Simulation summary

Crystal & Symmetry & System & Functional & Remark & Result \\
\hline
Si: silicon with 3 B added and 4 Si removed, in charge state −1, structure 9bd597 & - & - & our DFT code (PBEsol) & - & E − E$_{start}$ 0.30 eV \\
AlOF & P21/c & - & r²SCAN & - & compression modulus 123 GPa \\
strontium copper antimonide (SrCuSb) & P6$_{3}$/mmc & (0001) slab & r²SCAN & - & surface energy per unit area 0.94 J/m^2 \\
SrYAsS & R3m & - & HSE & - & theoretical band-gap energy 1.10 eV \\
beryllium zirconium iodide (BeZr$_{6}$I$_{12}$) & R$\bar{3}$ & - & r2SCAN+rVV10 & - & formation enthalpy -1.05 eV atom⁻¹ \\
10-µm-thick 3C-C drift layer doped to 1 × 10¹⁶ cm⁻³ & - & - & VASP (mBJ) & an upper limit & log10 of the tunneling current at the breakdown voltage -20 A/cm² \\
zinc indium aluminum oxide (ZnIn$_{2}$Al$_{2}$O$_{7}$) & R3m & - & r²SCAN & - & ρ 5.77 g/cc; E$_{hull}$ (compound itself excluded from the hull) 65 meV/atom; E$_{coh}$ 5.17 eV atom⁻¹ \\
As-doped WSe$_{2}$ (10^17.5 cm⁻³) grown at 1100 °C with an anion share of 0.12 & - & - & our DFT code (r2SCAN) & - & log₁₀ of the hole density in cm⁻³ 17.32; acceptor transition level relative to the VBM 0.0903 eV; base-10 logarithm of the equilibrium solubility in cm⁻³ 20.21; chemical-potential supersaturation -0.993 eV \\
H$_{3}$C–Si(μ-O)Si(NH)–SH dimer subjected to −1% strain & - & - & VASP (PBE, initial state) & - & N 1s core-level shift -0.09 eV; Si 2p CLS (right atom) 0.87 eV \\
chalcopyrite MgSiP$_{2}$ & - & (110) slab & r2SCAN+rVV10 & - & surface energy per unit area 1.02 J/m^2 \\
intermetallic LaIr$_{2}$Ga$_{2}$ & P4/nmm & - & LDA & - & total magnetic moment per atom 0.00 μB/atom \\
LiPt2Al & Fm-3m & - & r²SCAN & - & total magnetic moment per atom 0.00 μB/atom \\